Computed values

Within r2SCAN+rVV10, Rb2MgH4 [Pnma] is found to have a volume of 19.9 Å³/atom. Within r2SCAN+rVV10, Pb7GeS8 [P213] is found to have a volume of 25.7 Å³/atom.